DFT results

When CoPd4Pt4 (I4/mmm, No. 139) is calculated with r2SCAN, the ωp is 5.71 eV, the rms band velocity at the Fermi level is 4.34 ×10⁵ m/s, the ρλ is 7.99 ×10⁻¹⁶ Ω m², the smallest principal plasma frequency is 5.58 eV, the largest principal plasma frequency is 5.78 eV and the ρλ product along the best axis is 7.94 ×10⁻¹⁶ Ω m². We ran r2SCAN on CaAuGaAl (Cmc21, No. 36) and found that its ωp is 4.57 eV, its rms band velocity at the Fermi level is 7.63 ×10⁵ m/s, its ρλ is 18.9 ×10⁻¹⁶ Ω m², its smallest principal plasma frequency is 4.07 eV, its largest principal plasma frequency is 5.36 eV and its ρλ product along the best axis is 13.9 ×10⁻¹⁶ Ω m². When Sr2Sc2Bi2P (I4/mmm, No. 139) is calculated with r²SCAN+rVV10, the ωp is 2.16 eV, the rms band velocity at the Fermi level is 2.68 ×10⁵ m/s, the ρλ is 32.1 ×10⁻¹⁶ Ω m², the smallest principal plasma frequency is 0.96 eV, the largest principal plasma frequency is 2.56 eV and the ρλ product along the best axis is 23.4 ×10⁻¹⁶ Ω m². We ran r²SCAN+U on Cu3GeO4 (I-42m) and found that its ωp is 0.54 eV, its rms band velocity at the Fermi level is 0.94 ×10⁵ m/s, its ρλ is 169 ×10⁻¹⁶ Ω m², its smallest principal plasma frequency is 0.46 eV, its largest principal plasma frequency is 0.58 eV and its ρλ product along the best axis is 157 ×10⁻¹⁶ Ω m².